Simulation summary

Within Kwant, on bands from HSE06 with spin-orbit coupling, AcN in P63mc, No. 186 (donors: 5, acceptors: 5, bias: 0.97) (remark: or less, for an indirect gap, without phonons) is found to have a peak forward tunnelling current of -6 log₁₀ of A/cm².

YCCl in C2/m was studied in rev-vdW-DF2, where its volume equals 19.6 Å³/atom.

Nb2Se2S in P21/m, No. 11 was studied in r²SCAN, where its density equals 6.24 g/cm³, its energy above competing phases equals 50 meV/atom, its cohesive energy equals 5.27 eV/atom and its states at Fermi level equals 0.46 per eV per atom.

Within r²SCANh, GeSiS4 in I-4 is found to have a volume of 23.2 Å³/atom.

Sr3TaAs3O in Pnma, No. 62 was studied in r²SCAN, where its shear modulus equals 24 GPa and its Young's modulus equals 61 GPa.

Nb5C4 in I4/m, No. 87 was studied in r²SCAN, where its net magnetic moment equals 0.00 μB/atom.

HfPS in Immm, No. 71 was studied in HSE06, where its volume equals 17.6 Å³/atom.

Mg3WO6 in R-3, No. 148 was studied in r²SCAN+U, where its shear modulus equals 73 GPa and its Young's modulus equals 187 GPa.

Within Meep, on r²SCAN+U with the gap of HSE06, spinel Ni2GeO4 (gap: HSE06, wavelength: 205, period: 100, width: 30, height: 150) is found to have a wire grid's extinction ratio at 205 nm of 25.9 dB and a wire grid's transmittance at 205 nm of 37 %.

Y4Al4O11 in P1 was studied in Boltzmann equation in r²SCAN, where its share of the lattice thermal conductivity that is tunnelling between modes at 300 K by the Boltzmann equation in r2SCAN equals 7.34 %, its ratio of the best direction's lattice thermal conductivity to the worst's at 300 K by the Boltzmann equation in r2SCAN equals 1.41, its lattice thermal conductivity in its worst direction at 300 K by the Boltzmann equation in r2SCAN equals 7.39 W/(m K), its mean width of the phonons, as a share of their frequency, at 300 K by the Boltzmann equation in r2SCAN equals 1.70 % and its mean lattice thermal conductivity at 300 K by the Boltzmann equation in r2SCAN equals 9.09 W/(m K).

PmSe in P63/mmc, No. 194 was studied in Meep, on r²SCAN+rVV10, where its wire-grid extinction ratio at 365 nm equals 7.0 dB and its wire-grid transmittance at 365 nm equals 79 %.

Sr4Nb3O10 in I4/mmm, No. 139 was studied in r²SCAN+rVV10, where its least plasma energy over polarisations equals 1.49 eV, its ratio of the second-greatest to the greatest of the three principal plasma energies equals 1, its share of sunlight that a flat surface absorbs equals 42 %, its transmittance of daylight through a film 10 nm thick equals 94 %, its plasmonic quality −ε1/ε2 at 633 nm equals 1.67 and its reflectance at 633 nm equals 63 %.